crystal & case & functional & remark & segregation energy from the same sort of site in bulk NiSi (negative if bound) (most stable site) [eV] \\
\hline
Ni replacing Si at a (111) twin boundary in NiSi (MnP-type) & number of solute atoms per unit GB area = 0.88 nm⁻² & PBEsol & not checked against measurements & -1.10 \\